Simulation summary

## TiGeO4 [No. 65]
a learned potential, quasi-harmonic to first order, on a structure that the potential relaxed and DFT didn't results
mean linear thermal expansion at 300 K by a learned potential: 6.3 10⁻⁶/K
mean linear thermal expansion from 300 to 1000 K by a learned potential: 7.8 10⁻⁶/K
mean Grüneisen parameter at 300 K by a learned potential: 1.50
thermal pressure coefficient at 300 K by a learned potential: 4.48 MPa/K
thermal expansion along a at 300 K by a learned potential: 9.1 10⁻⁶/K
thermal expansion along b at 300 K by a learned potential: 5.1 10⁻⁶/K

## W2ZnLa2Ba2O12 [No. 148]
a learned potential, quasi-harmonic to first order, on a structure that the potential relaxed and DFT didn't results
mean linear thermal expansion at 300 K by a learned potential: 10.8 10⁻⁶/K
mean Grüneisen parameter at 300 K by a learned potential: 1.52
thermal pressure coefficient at 300 K by a learned potential: 3.77 MPa/K
thermal expansion along a at 300 K by a learned potential: 6.0 10⁻⁶/K
thermal expansion along b at 300 K by a learned potential: 6.0 10⁻⁶/K
thermal expansion along c at 300 K by a learned potential: 20.4 10⁻⁶/K

## Ga3RhDy2 [No. 8]
a learned potential, quasi-harmonic to first order, on a structure that the potential relaxed and DFT didn't results
mean linear thermal expansion at 300 K by a learned potential: 12.4 10⁻⁶/K
mean linear thermal expansion from 300 to 1000 K by a learned potential: 12.7 10⁻⁶/K
mean Grüneisen parameter at 300 K by a learned potential: 1.68
thermal pressure coefficient at 300 K by a learned potential: 3.45 MPa/K

## Cu2NiO3 [Pmmn]
a learned potential, quasi-harmonic to first order, on a structure that the potential relaxed and DFT didn't results
mean linear thermal expansion at 300 K by a learned potential: 9.3 10⁻⁶/K
mean linear thermal expansion from 300 to 1000 K by a learned potential: 10.5 10⁻⁶/K
mean Grüneisen parameter at 300 K by a learned potential: 0.96
thermal pressure coefficient at 300 K by a learned potential: 3.28 MPa/K
thermal expansion along a at 300 K by a learned potential: 4.9 10⁻⁶/K
thermal expansion along b at 300 K by a learned potential: 9.6 10⁻⁶/K

## ScPd [Pm-3m]
a learned potential, quasi-harmonic to first order, on a structure that the potential relaxed and DFT didn't results
mean linear thermal expansion at 300 K by a learned potential: 12.2 10⁻⁶/K
mean linear thermal expansion from 300 to 1000 K by a learned potential: 12.5 10⁻⁶/K
mean Grüneisen parameter at 300 K by a learned potential: 2.01
thermal pressure coefficient at 300 K by a learned potential: 4.51 MPa/K
thermal expansion along a at 300 K by a learned potential: 12.2 10⁻⁶/K
thermal expansion along b at 300 K by a learned potential: 12.2 10⁻⁶/K

## Na4GeO4 [P-1]
a learned potential, quasi-harmonic to first order, on a structure that the potential relaxed and DFT didn't results
mean linear thermal expansion at 300 K by a learned potential: 16.7 10⁻⁶/K
mean linear thermal expansion from 300 to 1000 K by a learned potential: 18.6 10⁻⁶/K
mean Grüneisen parameter at 300 K by a learned potential: 1.16
thermal pressure coefficient at 300 K by a learned potential: 2.89 MPa/K